one W adatom on the Cu(111) surface biaxially compressed by 3%; r2SCAN+rVV10; distance to the nearest Cu atom (at its lowest site) 2.45 Å; height above the clean surface's outermost atom (at its lowest site) 1.96 Å; Bader charge (at its lowest site) 0.30 e; magnitude of its Hirshfeld spin moment (at its lowest site) 3.76 μB